Calculated properties

compound  space group  case  theory  substitution energy [eV]
cobalt silicide Co3Si  Fm-3m, cubic  Al atom occupying a Si lattice site, 1 out of 8  r2SCAN meta-GGA  -0.2